DFT results

Au₃Sc₂P₄ (P1); r2SCAN+rVV10; density: 7.54 g cm⁻³; ΔE vs. competing phases: 91 meV/atom; crystal binding energy relative to isolated atoms: 4.50 eV per atom; total DOS at the Fermi energy: 0.14 per eV per atom
HfNiSe₄ (P2/m); r2SCAN+rVV10; density: 7.10 g cm⁻³; ΔE vs. competing phases: 79 meV/atom; crystal binding energy relative to isolated atoms: 4.60 eV per atom; total DOS at the Fermi energy: 0.18 per eV per atom
SnIn₂Au (P3̄m1); DFT (PBEsol); density: 9.14 g cm⁻³; ΔE vs. competing phases: 27 meV/atom; total DOS at the Fermi energy: 0.37 per eV per atom
hexagonal palladium monotelluride; r2SCAN meta-GGA; density: 8.94 g cm⁻³; ΔE vs. competing phases: 23 meV/atom; crystal binding energy relative to isolated atoms: 3.54 eV per atom; total DOS at the Fermi energy: 0.53 per eV per atom; vs experimental value: density 9.18 g/cm³ (kotulskite, nickeline type), cohesive energy 626 kJ/mol (heats of formation)